DFT results

r2SCAN+rVV10 and r2SCAN predicts that KPt2Se3 in R-3m has a mean polar LO phonon energy of 15 meV.

r2SCAN predicts that LaBiAl2O6 in Imm2 has a mean polar LO phonon energy of 59 meV.

r2SCAN predicts that rock-salt SrO in Fm-3m has a mean polar LO phonon energy of 58 meV.

r2SCAN+rVV10 and r2SCAN gives RbBiSiS4 in P21/c a mean polar LO phonon energy of 23 meV.

r2SCAN gives dicalcium stannate in Imma a mean polar LO phonon energy of 68 meV.

r2SCAN+rVV10 and r2SCAN predicts that As2Te3O11 in P-1 has a mean polar LO phonon energy of 58 meV.

r2SCAN predicts that Cu2GaAlSe4 in I-42m has a mean polar LO phonon energy of 34 meV.

r2SCAN gives Sr2CaAl2P4 in C2/m a mean polar LO phonon energy of 34 meV.

r2SCAN gives Sr5V3O12F in P63/m a mean polar LO phonon energy of 44 meV.

r2SCAN+rVV10 and r2SCAN gives RbYTe2 in P63/mmc a mean polar LO phonon energy of 21 meV.

r2SCAN predicts that Pr3Si6N11 in P4bm has a mean polar LO phonon energy of 70 meV.

r2SCAN+rVV10 and r2SCAN gives CaLaPTe in R3m a mean polar LO phonon energy of 30 meV.